Within transition-state theory on r2SCAN+rVV10 (no better than guessing on published processes), the initial uptake of SiH2I2 after the inhibitor aniline (100 Pa; a full layer wherever it stays) on adsorbate-free W(110) against non-crystalline Si$_3$N$_4$ with 4.3 NH$_2$ and 4.3 NH per square nanometre (10 Pa precursor partial pressure) (remark: this method missed its lab check on sticking probabilities; first steps on ideal surfaces, not a film's selectivity; one patch of a glass that a learned potential made; the slab has a lower form; this approach missed its lab check on selectivity; uptake on W(110) may be too high) is found to have a log10 of the relative uptake rate on W(110) versus Si$_3$N$_4$ at 250 °C of 1.6, a log10 of the relative uptake rate on W(110) versus Si$_3$N$_4$ at 400 °C of 2.5 and a log10 of the relative uptake rate on W(110) versus Si$_3$N$_4$ at 550 °C of 3.1.